TiSnPtS6 (R3), at 8 GPa by r2SCAN+D3(BJ)+SOC -> mean atomic volume 17.9 Å3/atom